First-principles data

binary-encounter-Bethe (BEB) theory on G0W0 levels//ωB97X-D3(BJ) predicts that gaseous SnH3(NHtBu) (name: (tert-butylamido)trihydridotin) (remark: not checked against measurements) has a Maxwellian electron-impact ionization rate coefficient at Te = 2 eV of 5e-16 m³/s, a Maxwellian electron-impact ionization rate coefficient at Te = 3 eV of 4.1e-15 m³/s, a Maxwellian electron-impact ionization rate coefficient at Te = 5 eV of 2.7e-14 m³/s and a Maxwellian electron-impact ionization rate coefficient at Te = 10 eV of 1.4e-13 m³/s.

binary-encounter-Bethe (BEB) theory on G0W0 levels//ωB97X-D3(BJ) gives gaseous WCpH2 (name: (cyclopentadienyl)dihydridotungsten) (remark: not checked against measurements; a ground state's spin is unsure) a Maxwellian electron-impact ionization rate coefficient at Te = 2 eV of 1.2e-15 m³/s, a Maxwellian electron-impact ionization rate coefficient at Te = 3 eV of 7e-15 m³/s, a Maxwellian electron-impact ionization rate coefficient at Te = 5 eV of 3.6e-14 m³/s and a Maxwellian electron-impact ionization rate coefficient at Te = 10 eV of 1.5e-13 m³/s.

binary-encounter-Bethe (BEB) theory on G0W0 levels//ωB97X-D3(BJ) predicts that gaseous CoEt(CO)3 (name: tricarbonyl(ethyl)cobalt) (remark: not checked against measurements) has a Maxwellian electron-impact ionization rate coefficient at Te = 2 eV of 5.5e-16 m³/s, a Maxwellian electron-impact ionization rate coefficient at Te = 3 eV of 3.6e-15 m³/s, a Maxwellian electron-impact ionization rate coefficient at Te = 5 eV of 2.1e-14 m³/s and a Maxwellian electron-impact ionization rate coefficient at Te = 10 eV of 1.1e-13 m³/s.

binary-encounter-Bethe (BEB) theory on G0W0 levels//ωB97X-D3(BJ) predicts that gaseous ZnH(OMe) (name: hydrido(methoxo)zinc) (remark: not checked against measurements) has a Maxwellian electron-impact ionization rate coefficient at Te = 2 eV of 1.8e-16 m³/s, a Maxwellian electron-impact ionization rate coefficient at Te = 3 eV of 1.5e-15 m³/s, a Maxwellian electron-impact ionization rate coefficient at Te = 5 eV of 9.9e-15 m³/s and a Maxwellian electron-impact ionization rate coefficient at Te = 10 eV of 5.3e-14 m³/s.

binary-encounter-Bethe (BEB) theory on G0W0 levels//ωB97X-D3(BJ) gives gaseous BOF (name: fluorooxoboron) (remark: not checked against measurements) a Maxwellian electron-impact ionization rate coefficient at Te = 2 eV of 1.9e-17 m³/s, a Maxwellian electron-impact ionization rate coefficient at Te = 3 eV of 2.7e-16 m³/s, a Maxwellian electron-impact ionization rate coefficient at Te = 5 eV of 2.7e-15 m³/s and a Maxwellian electron-impact ionization rate coefficient at Te = 10 eV of 1.9e-14 m³/s.

binary-encounter-Bethe (BEB) theory on Hartree-Fock orbitals with an ωB97M-V threshold predicts that gaseous CoMe(CO) (name: carbonyl(methyl)cobalt) (remark: not checked against measurements) has a Maxwellian electron-impact ionization rate coefficient at Te = 2 eV of 2.8e-16 m³/s, a Maxwellian electron-impact ionization rate coefficient at Te = 3 eV of 2e-15 m³/s and a Maxwellian electron-impact ionization rate coefficient at Te = 5 eV of 1.2e-14 m³/s.

binary-encounter-Bethe (BEB) theory on G0W0 levels//ωB97X-D3(BJ) gives gaseous MoO(OMe) (name: methoxooxomolybdenum) (remark: not checked against measurements) a Maxwellian electron-impact ionization rate coefficient at Te = 2 eV of 5e-16 m³/s, a Maxwellian electron-impact ionization rate coefficient at Te = 3 eV of 3.3e-15 m³/s, a Maxwellian electron-impact ionization rate coefficient at Te = 5 eV of 1.8e-14 m³/s and a Maxwellian electron-impact ionization rate coefficient at Te = 10 eV of 8.6e-14 m³/s.

binary-encounter-Bethe (BEB) theory on G0W0 levels//ωB97X-D3(BJ) predicts that gaseous Ir(CO)(PF3) (name: carbonyl(trifluorophosphine)iridium) (remark: not checked against measurements) has a Maxwellian electron-impact ionization rate coefficient at Te = 2 eV of 7.5e-16 m³/s, a Maxwellian electron-impact ionization rate coefficient at Te = 3 eV of 4.7e-15 m³/s, a Maxwellian electron-impact ionization rate coefficient at Te = 5 eV of 2.5e-14 m³/s and a Maxwellian electron-impact ionization rate coefficient at Te = 10 eV of 1.1e-13 m³/s.

binary-encounter-Bethe (BEB) theory on G0W0 levels//ωB97X-D3(BJ) gives gaseous Zn(iBu) (name: isobutylzinc) (remark: not checked against measurements) a Maxwellian electron-impact ionization rate coefficient at Te = 2 eV of 8e-16 m³/s, a Maxwellian electron-impact ionization rate coefficient at Te = 3 eV of 4.6e-15 m³/s, a Maxwellian electron-impact ionization rate coefficient at Te = 5 eV of 2.4e-14 m³/s and a Maxwellian electron-impact ionization rate coefficient at Te = 10 eV of 1.1e-13 m³/s.

binary-encounter-Bethe (BEB) theory on G0W0 levels//ωB97X-D3(BJ) gives gaseous InMe(OtBu) (name: (tert-butoxo)(methyl)indium) (remark: not checked against measurements) a Maxwellian electron-impact ionization rate coefficient at Te = 2 eV of 7.7e-16 m³/s, a Maxwellian electron-impact ionization rate coefficient at Te = 3 eV of 5.2e-15 m³/s, a Maxwellian electron-impact ionization rate coefficient at Te = 5 eV of 3.1e-14 m³/s and a Maxwellian electron-impact ionization rate coefficient at Te = 10 eV of 1.5e-13 m³/s.

binary-encounter-Bethe (BEB) theory on G0W0 levels//ωB97X-D3(BJ) predicts that gaseous SiMe3(acac) (name: (acetylacetonato)trimethylsilane) (remark: not checked against measurements) has a Maxwellian electron-impact ionization rate coefficient at Te = 2 eV of 5.6e-16 m³/s, a Maxwellian electron-impact ionization rate coefficient at Te = 3 eV of 4.8e-15 m³/s, a Maxwellian electron-impact ionization rate coefficient at Te = 5 eV of 3.3e-14 m³/s and a Maxwellian electron-impact ionization rate coefficient at Te = 10 eV of 1.8e-13 m³/s.

binary-encounter-Bethe (BEB) theory on Hartree-Fock orbitals with an ωB97M-V threshold gives gaseous AlCl2(OEt) (name: dichloro(ethoxo)aluminium) (remark: not checked against measurements) a Maxwellian electron-impact ionization rate coefficient at Te = 2 eV of 1.7e-16 m³/s and a Maxwellian electron-impact ionization rate coefficient at Te = 3 eV of 1.9e-15 m³/s.

binary-encounter-Bethe (BEB) theory on G0W0 levels//ωB97X-D3(BJ) predicts that gaseous Hf(NMe2)3(OiPr) (name: tris(dimethylamido)(isopropoxo)hafnium) (remark: not checked against measurements) has a Maxwellian electron-impact ionization rate coefficient at Te = 2 eV of 1.6e-15 m³/s, a Maxwellian electron-impact ionization rate coefficient at Te = 3 eV of 1.1e-14 m³/s, a Maxwellian electron-impact ionization rate coefficient at Te = 5 eV of 6.2e-14 m³/s and a Maxwellian electron-impact ionization rate coefficient at Te = 10 eV of 3e-13 m³/s.

binary-encounter-Bethe (BEB) theory on G0W0 levels//ωB97X-D3(BJ) predicts that gaseous GaH(NMe2) (name: (dimethylamido)hydridogallium) (remark: not checked against measurements) has a Maxwellian electron-impact ionization rate coefficient at Te = 2 eV of 6.4e-16 m³/s, a Maxwellian electron-impact ionization rate coefficient at Te = 3 eV of 3.9e-15 m³/s, a Maxwellian electron-impact ionization rate coefficient at Te = 5 eV of 2e-14 m³/s and a Maxwellian electron-impact ionization rate coefficient at Te = 10 eV of 9.4e-14 m³/s.

binary-encounter-Bethe (BEB) theory on G0W0 levels//ωB97X-D3(BJ) gives gaseous Rh(CNMe) (name: (methyl isocyanide)rhodium) (remark: not checked against measurements) a Maxwellian electron-impact ionization rate coefficient at Te = 2 eV of 2e-15 m³/s, a Maxwellian electron-impact ionization rate coefficient at Te = 3 eV of 9.3e-15 m³/s, a Maxwellian electron-impact ionization rate coefficient at Te = 5 eV of 3.8e-14 m³/s and a Maxwellian electron-impact ionization rate coefficient at Te = 10 eV of 1.4e-13 m³/s.

binary-encounter-Bethe (BEB) theory on G0W0 levels//ωB97X-D3(BJ) predicts that gaseous InHI2 (name: hydridodiiodoindium) (remark: not checked against measurements) has a Maxwellian electron-impact ionization rate coefficient at Te = 2 eV of 8.4e-16 m³/s, a Maxwellian electron-impact ionization rate coefficient at Te = 3 eV of 6e-15 m³/s, a Maxwellian electron-impact ionization rate coefficient at Te = 5 eV of 3.3e-14 m³/s and a Maxwellian electron-impact ionization rate coefficient at Te = 10 eV of 1.4e-13 m³/s.

binary-encounter-Bethe (BEB) theory on G0W0 levels//ωB97X-D3(BJ) gives gaseous Mo(allyl)2 (name: bis(allyl)molybdenum) (remark: not checked against measurements; a ground state's spin is unsure) a Maxwellian electron-impact ionization rate coefficient at Te = 2 eV of 2.2e-15 m³/s, a Maxwellian electron-impact ionization rate coefficient at Te = 3 eV of 1.1e-14 m³/s, a Maxwellian electron-impact ionization rate coefficient at Te = 5 eV of 5.2e-14 m³/s and a Maxwellian electron-impact ionization rate coefficient at Te = 10 eV of 2.1e-13 m³/s.

binary-encounter-Bethe (BEB) theory on G0W0 levels//ωB97X-D3(BJ) predicts that gaseous Mg(tBu)2 (name: bis(tert-butyl)magnesium) (remark: not checked against measurements) has a Maxwellian electron-impact ionization rate coefficient at Te = 2 eV of 1.2e-15 m³/s, a Maxwellian electron-impact ionization rate coefficient at Te = 3 eV of 7.8e-15 m³/s, a Maxwellian electron-impact ionization rate coefficient at Te = 5 eV of 4.4e-14 m³/s and a Maxwellian electron-impact ionization rate coefficient at Te = 10 eV of 2.1e-13 m³/s.

binary-encounter-Bethe (BEB) theory on G0W0 levels//ωB97X-D3(BJ) gives gaseous ZnMe(SMe) (name: (methanethiolato)(methyl)zinc) (remark: not checked against measurements) a Maxwellian electron-impact ionization rate coefficient at Te = 2 eV of 5.5e-16 m³/s, a Maxwellian electron-impact ionization rate coefficient at Te = 3 eV of 3.8e-15 m³/s, a Maxwellian electron-impact ionization rate coefficient at Te = 5 eV of 2.2e-14 m³/s and a Maxwellian electron-impact ionization rate coefficient at Te = 10 eV of 1e-13 m³/s.

binary-encounter-Bethe (BEB) theory on G0W0 levels//ωB97X-D3(BJ) gives gaseous MgCp(SiH3) (name: (cyclopentadienyl)(silyl)magnesium) (remark: not checked against measurements) a Maxwellian electron-impact ionization rate coefficient at Te = 2 eV of 9.6e-16 m³/s, a Maxwellian electron-impact ionization rate coefficient at Te = 3 eV of 6.5e-15 m³/s, a Maxwellian electron-impact ionization rate coefficient at Te = 5 eV of 3.6e-14 m³/s and a Maxwellian electron-impact ionization rate coefficient at Te = 10 eV of 1.6e-13 m³/s.

binary-encounter-Bethe (BEB) theory on G0W0 levels//ωB97X-D3(BJ) predicts that gaseous GeH3(iBu) (name: isobutylgermane) (remark: not checked against measurements) has a Maxwellian electron-impact ionization rate coefficient at Te = 2 eV of 3e-16 m³/s, a Maxwellian electron-impact ionization rate coefficient at Te = 3 eV of 2.9e-15 m³/s, a Maxwellian electron-impact ionization rate coefficient at Te = 5 eV of 2.1e-14 m³/s and a Maxwellian electron-impact ionization rate coefficient at Te = 10 eV of 1.2e-13 m³/s.

binary-encounter-Bethe (BEB) theory on G0W0 levels//ωB97X-D3(BJ) predicts that gaseous BH2Ph (name: phenylborane) (remark: not checked against measurements) has a Maxwellian electron-impact ionization rate coefficient at Te = 2 eV of 4.7e-16 m³/s, a Maxwellian electron-impact ionization rate coefficient at Te = 3 eV of 3.7e-15 m³/s, a Maxwellian electron-impact ionization rate coefficient at Te = 5 eV of 2.3e-14 m³/s and a Maxwellian electron-impact ionization rate coefficient at Te = 10 eV of 1.2e-13 m³/s.

binary-encounter-Bethe (BEB) theory on G0W0 levels//ωB97X-D3(BJ) predicts that gaseous TeH(SH) (name: hydrido(sulfanyl)tellurium) (remark: not checked against measurements) has a Maxwellian electron-impact ionization rate coefficient at Te = 2 eV of 6.7e-16 m³/s, a Maxwellian electron-impact ionization rate coefficient at Te = 3 eV of 4.4e-15 m³/s, a Maxwellian electron-impact ionization rate coefficient at Te = 5 eV of 2.3e-14 m³/s and a Maxwellian electron-impact ionization rate coefficient at Te = 10 eV of 9.5e-14 m³/s.

binary-encounter-Bethe (BEB) theory on G0W0 levels//ωB97X-D3(BJ) gives gaseous GeFBr3 (name: tribromofluorogermane) (remark: not checked against measurements) a Maxwellian electron-impact ionization rate coefficient at Te = 2 eV of 3.3e-16 m³/s, a Maxwellian electron-impact ionization rate coefficient at Te = 3 eV of 3.1e-15 m³/s, a Maxwellian electron-impact ionization rate coefficient at Te = 5 eV of 2.2e-14 m³/s and a Maxwellian electron-impact ionization rate coefficient at Te = 10 eV of 1.1e-13 m³/s.